Computed values

compound	space group	case	method	remark	result
VP2	C2/m, monoclinic	(20-1) surface plane	DFT-r2SCAN	-	r²SCAN barrier height E_b for dissociative chemisorption of gaseous H2 0.50 eV; r2SCAN dissociative adsorption energy of H2 (adjacent fragments) -0.75 eV; TS energy for H2 bond scission calculated with the r2SCAN meta-GGA 0.50 eV
Ni6Si2B	P-62m	(11-21) surface	DFT-r2SCAN	on the NiB side of (11−21), with the saddle 0.64 eV below the gas	r²SCAN barrier height E_b for dissociative chemisorption of gaseous H2 0.00 eV